## K3AgO2 in #72
DFT-r2SCAN results
remark: doubtful
hole mass (harmonic mean over directions): 5.007 m_e

## CsKLuInCl6 in #146
PET-MAD-S 1.6 (machine-learned potential) results
elastic constant C44: 5.84 GPa
Poisson's ratio (Hill average): 0.344
longitudinal speed of sound in a polycrystal: 2.626 km/s
transverse speed of sound in a polycrystal: 1.282 km/s
elastic Debye temperature: 133.1 K

## ε-dititanium nitride, -2% isotropic strain within the (110) plane
MACE-MPA-0 (machine-learned potential) results
lowest optical phonon at the zone centre (negative if imaginary): 86.43 cm⁻¹

## W2Mo2Si7Ge in I4mm
DFT-r2SCAN results
lattice constant a: 4.556 Å
lattice constant c: 15.71 Å
density: 8.438 g/cm³
mean distance to the nearest neighbour: 2.591 Å

## Y2VCu3 in #166, lattice parameters set to Y2VIr3 values
DFT (LDA) results
density of states within about 0.2 eV of the Fermi level: 1.148 states/eV per atom
spin polarisation near the Fermi level: 5.47 %
largest spin moment on one atom: 2.158 μB

## Na2CaHfTe4 in #10, P = 8 GPa
mBJ results
calculated smallest direct gap: 0.380 eV

## TiGeO4 in #119, -2.4% isotropic strain within the (110) plane
SevenNet-l3i5 (machine-learned potential) results
energy relative to the unstrained cell: 9.598 meV/atom
mean in-plane stress, positive in tension: -5.722 GPa

## InGa2Sn in #123
OFR2 results
density of states within about 0.2 eV of the Fermi level: 0.439 states/eV per atom

## NbMo5PtIr in #25
HSE12s+SOC results
density of states within about 0.2 eV of the Fermi level: 0.845 states/eV per atom

## Fr2LuInI6 in #225
DFT-PBEsol results
hole mass (harmonic mean over directions): 0.457 m_e
shear modulus (Hill average): 4.49 GPa
Young's modulus (Hill average): 12.21 GPa
elastic constant C11: 35.42 GPa
elastic constant C12: 4.19 GPa

## Cu2ZnPbSe4 in I-4, at 6 GPa
DFT-PBEsol results
remark: without LO-TO splitting
top optical phonon: 248 cm⁻¹

## BaScAuTe3 in #11
DFT-r2SCAN results
volume: 31.4 Å³ per atom